Simulation summary

Calculations on vanadium(III) sulfide [R-3c] with GAM yield a density of states within about 0.2 eV of the Fermi level of 0.916 states/eV per atom. Calculations on CrTi2N [R-3m] (keeping the Zr2CrN lattice) with PBEsol yield a density of states within about 0.2 eV of the Fermi level of 1.307 states/eV per atom, a mean Fermi velocity of 1.815 10⁵ m/s, a spin polarisation near the Fermi level of -9.99 % and a largest spin moment on one atom of 3.109 μB. Calculations on InScPbCa [F-43m] with r2SCAN yield a density of states within about 0.2 eV of the Fermi level of 0.664 states/eV per atom and a mean Fermi velocity of 5.563 10⁵ m/s. With rev-vdW-DF2, we obtain for Al3AgY4 [Pmmm] (keeping the Sc4AgAl3 lattice) a density of states within about 0.2 eV of the Fermi level of 0.601 states/eV per atom. Calculations on Rh2Mo [P63/mmc] with r²SCAN+rVV10 yield a density of states within about 0.2 eV of the Fermi level of 0.966 states/eV per atom. With r2SCAN, we obtain for AlPtFeMn [F-43m] (remark: doubtful: the run may have ended in a false, metastable or unconverged electronic or spin state) a density of states within about 0.2 eV of the Fermi level of 1.325 states/eV per atom, a mean Fermi velocity of 2.127 10⁵ m/s, a spin polarisation near the Fermi level of -70.62 % and a largest spin moment on one atom of 3.542 μB. With MS0, we obtain for YRhNi [Imma] a density of states within about 0.2 eV of the Fermi level of 0.872 states/eV per atom. Calculations on SnAuPdSc [F-43m] (keeping the ScPdCuSn lattice) with optB86b-vdW yield a density of states within about 0.2 eV of the Fermi level of 0.391 states/eV per atom and a mean Fermi velocity of 6.390 10⁵ m/s. Calculations on Sc2GeSe [R-3m] ([0001], [1-100] shear strain component = +2.25%) with r²SCAN+D3(BJ)+SOC yield a density of states within about 0.2 eV of the Fermi level of 0.165 states/eV per atom, a mean Fermi velocity of 5.658 10⁵ m/s, an energy relative to the unstrained cell of 2.216 meV/atom and a shear stress of 1.565 GPa. With PBEsol+SOC, we obtain for iron(III) selenide [R-3c] a density of states within about 0.2 eV of the Fermi level of 0.713 states/eV per atom. Calculations on GaSH [P-6m2] with r2SCAN yield a density of states within about 0.2 eV of the Fermi level of 0.279 states/eV per atom and a mean Fermi velocity of 7.028 10⁵ m/s. With PBEsol, we obtain for SrAl4 [I4/mmm] (remark: doubtful) a density of states within about 0.2 eV of the Fermi level of 0.243 states/eV per atom. Calculations on TiZr3Si4 [Pm] with PBEsol yield a density of states within about 0.2 eV of the Fermi level of 0.278 states/eV per atom, a shear modulus (Hill average) of 99.20 GPa, a Young's modulus (Hill average) of 244.4 GPa, a Poisson's ratio (Hill average) of 0.232, a longitudinal speed of sound in a polycrystal of 7.245 km/s and a transverse speed of sound in a polycrystal of 4.281 km/s. With r2SCAN, we obtain for RuWSiGe3 [Amm2] a density of states within about 0.2 eV of the Fermi level of 0.584 states/eV per atom, a Drude plasma energy (mean over directions) of 4.143 eV and a resistivity times mean free path, ρλ (mean over directions) of 11.76 10⁻¹⁶ Ω m². Calculations on FeV3 [Pm-3n] (biaxially strained by -1.5% in the (001) plane) with PBEsol yield a density of states within about 0.2 eV of the Fermi level of 0.780 states/eV per atom, an energy relative to the unstrained cell of 8.723 meV/atom and a mean in-plane stress, positive in tension of -7.917 GPa. Calculations on Pd3Ca2As [R-3m] with TM yield a density of states within about 0.2 eV of the Fermi level of 0.460 states/eV per atom.